According to DFT (LDA), MgCd2Y3Au2Ag (space group Amm2) (remark: doubtful: it includes the strain energy of another functional's geometry) has an energy of mixing from Mg3Y3Au2Ag and Cd3Y3Au2Ag in the P-62m structure of -11.91 meV/atom.